Computed values

Compound & Case & Method & Remark & Binding energy of the Ru 3d5/2 photoemission line (zero at the Fermi level, calibrated using one measured line) [eV] & Ru 3d5/2 binding energy shift relative to the substrate peak [eV] \\
\hline
pristine ruthenium (0001) substrate & surface Ru atom (bonded to H and 9 Ru, and to 2 C of the adsorbate; 0.1 Å above the adsorbate-free surface's top heavy atom) beside intact adsorbed Ru(acac)3, θ = 0.63 nm⁻² & RPBE ΔSCF on r2SCAN+rVV10 geometries & its lab check passed, but had no case like this; partly dissociated, with a bond stretched by over 18% & 279.71 & -0.29 \\